Computed values

r2SCAN+rVV10 gives RuO4/Al(111), clean surface (adsorbed as the whole molecule, 0.91 per square nanometre) (remark: at best metastable, as a reacted form is lower in r2SCAN+rVV10) a d_min(O_ads-Al_surf) of 1.74 Å and a largest change in ruthenium-oxygen bond length on adsorption of 0.192 Å.